V2B3 (space group Cmcm) by SCAN => computed E<sub>g</sub> 0.0 eV